First-principles data

## Si diffusion along the Σ5 (001) twist grain boundary in bcc W
RPBE results
remark: the same calculation in r2SCAN missed its lab check
segregation energy from the W lattice interior, most stable bulk site as reference (negative = stable segregation): -1.46 eV